Sc2GaN3 (P-3m1) by PBE0-1/3 → theoretical band gap 3.22 eV